Calculated properties

With DFT-r2SCAN, we obtain for Ba2Sc2O5 (P4/mmm) a density of 5.23 g/cm³, an energy above competing phases of 48 meV/atom and a cohesive energy of 6.32 eV/atom.

With DFT-PBEsol, we obtain for Th4C3As (R-3m) a density of 10.52 g/cm³, an energy above competing phases of 18 meV/atom and a states at Fermi level of 0.37 per eV per atom.

Calculations on HfTaTe (P4/nmm, #129) (treated as non-magnetic) with r²SCAN+rVV10 yield a density of 11.78 g/cm³, a cohesive energy of 6.36 eV/atom and a states at Fermi level of 0.569 per eV per atom.

Calculations on Zr₃SnO (Cmcm, #63) with DFT-r2SCAN yield a density of 7.45 g/cm³, an energy above competing phases of 98 meV/atom, a cohesive energy of 6.05 eV/atom and a states at Fermi level of 0.56 per eV per atom.